Computed values

Ca3Au2Bi3 (Cmcm)
functional: r2SCAN+rVV10
Im ε$_{inter}$ at ħω = 3 eV: 14
Im ε$_{inter}$ at ħω = 5 eV: 6.0

ZrZn$_{2}$Ge$_{2}$ (Cmcm)
functional: r2SCAN meta-GGA
Im ε$_{inter}$ at ħω = 0.5 eV: 46
Im ε$_{inter}$ at ħω = 0.75 eV: 38
Im ε$_{inter}$ at ħω = 1 eV: 47
Im ε$_{inter}$ at ħω = 1.25 eV: 44
Im ε$_{inter}$ at ħω = 1.5 eV: 37
Im ε$_{inter}$ at ħω = 2 eV: 33

Y4Ni3Ag (Pmm2)
functional: r2SCAN meta-GGA
Im ε$_{inter}$ at ħω = 0.5 eV: 48
Im ε$_{inter}$ at ħω = 0.75 eV: 45
Im ε$_{inter}$ at ħω = 1 eV: 34
Im ε$_{inter}$ at ħω = 1.25 eV: 29
Im ε$_{inter}$ at ħω = 1.5 eV: 23
Im ε$_{inter}$ at ħω = 2 eV: 18

Sr$_{5}$Sn$_{4}$ (C2/m)
functional: r2SCAN meta-GGA
Im ε$_{inter}$ at ħω = 0.5 eV: 6.2
Im ε$_{inter}$ at ħω = 0.75 eV: 7.3
Im ε$_{inter}$ at ħω = 1 eV: 7.3
Im ε$_{inter}$ at ħω = 1.25 eV: 12
Im ε$_{inter}$ at ħω = 1.5 eV: 13
Im ε$_{inter}$ at ħω = 2 eV: 17

La$_{3}$RhSn$_{3}$Ge$_{2}$ (P-62m)
functional: r2SCAN meta-GGA
Im ε$_{inter}$ at ħω = 3 eV: 17
Im ε$_{inter}$ at ħω = 5 eV: 7.9

AgAuCd$_{2}$ (Fm-3m)
functional: r2SCAN meta-GGA
Im ε$_{inter}$ at ħω = 0.5 eV: 87
Im ε$_{inter}$ at ħω = 0.75 eV: 19
Im ε$_{inter}$ at ħω = 1 eV: 6.9
Im ε$_{inter}$ at ħω = 1.25 eV: 3.5
Im ε$_{inter}$ at ħω = 1.5 eV: 2.0
Im ε$_{inter}$ at ħω = 2 eV: 12

Nb$_{3}$Mo$_{2}$Ru (P4/mmm)
functional: r2SCAN meta-GGA
Im ε$_{inter}$ at ħω = 3 eV: 21
Im ε$_{inter}$ at ħω = 5 eV: 20

Y$_{4}$Se$_{2}$S (R-3m)
functional: r2SCAN+rVV10
Im ε$_{inter}$ at ħω = 3 eV: 3.6
Im ε$_{inter}$ at ħω = 5 eV: 5.7

LiMgPtGe (F-43m)
functional: r2SCAN meta-GGA
Im ε$_{inter}$ at ħω = 3 eV: 10
Im ε$_{inter}$ at ħω = 5 eV: 8.3

Nb$_{2}$PTe$_{2}$ (R-3m)
functional: r2SCAN+rVV10
Im ε$_{inter}$ at ħω = 0.5 eV: 11
Im ε$_{inter}$ at ħω = 0.75 eV: 6.1
Im ε$_{inter}$ at ħω = 1 eV: 13
Im ε$_{inter}$ at ħω = 1.25 eV: 22
Im ε$_{inter}$ at ħω = 1.5 eV: 16
Im ε$_{inter}$ at ħω = 2 eV: 19

SrRuAs$_{2}$ (P4/nmm)
functional: r2SCAN meta-GGA
Im ε$_{inter}$ at ħω = 3 eV: 9.0
Im ε$_{inter}$ at ħω = 5 eV: 5.7

BaPtAl2 (R-3m)
functional: r2SCAN meta-GGA
Im ε$_{inter}$ at ħω = 3 eV: 4.3
Im ε$_{inter}$ at ħω = 5 eV: 6.5

Pd$_{2}$As (P-62m)
functional: r2SCAN meta-GGA
Im ε$_{inter}$ at ħω = 3 eV: 11
Im ε$_{inter}$ at ħω = 5 eV: 6.6

Zr$_{2}$PTe (R3m)
functional: r2SCAN meta-GGA
Im ε$_{inter}$ at ħω = 0.5 eV: 19
Im ε$_{inter}$ at ħω = 0.75 eV: 29
Im ε$_{inter}$ at ħω = 1 eV: 29
Im ε$_{inter}$ at ħω = 1.25 eV: 17
Im ε$_{inter}$ at ħω = 1.5 eV: 17
Im ε$_{inter}$ at ħω = 2 eV: 12

Sc$_{2}$Cu$_{2}$Si$_{3}$ (Cmcm)
functional: r2SCAN meta-GGA
Im ε$_{inter}$ at ħω = 0.5 eV: 33
Im ε$_{inter}$ at ħω = 0.75 eV: 27
Im ε$_{inter}$ at ħω = 1 eV: 25
Im ε$_{inter}$ at ħω = 1.25 eV: 28
Im ε$_{inter}$ at ħω = 1.5 eV: 24
Im ε$_{inter}$ at ħω = 2 eV: 23

Sr$_{3}$Ga$_{3}$Si$_{2}$ (Cmcm)
functional: r2SCAN meta-GGA
Im ε$_{inter}$ at ħω = 3 eV: 14
Im ε$_{inter}$ at ħω = 5 eV: 6.5